Computed values

HSE gives a Si vacancy near the interface of SiO2 on Si0.5Ge0.5(001) strained to Si (0.9 Å into the Si0.5Ge0.5 from interface 1, at a site bonded to 1 Ge + 2 O + 1 Si) (remark: one site in one model; the defect moves or rebonds away from this site; not converged with the cell's size; this method missed its lab check) an ε(0/-1) − E$_{VBM}$, Si$_{0.5}$Ge$_{0.5}$ of 0.62 eV, a (0/-1) charge transition level below the CBM of Si$_{0.5}$Ge$_{0.5}$ of 0.12 eV, a 0/-1 trap level above the valence band edge of amorphous SiO$_2$ of 4.61 eV and a CTL (0/-1) depth below the a-SiO$_2$ CBM of 2.86 eV.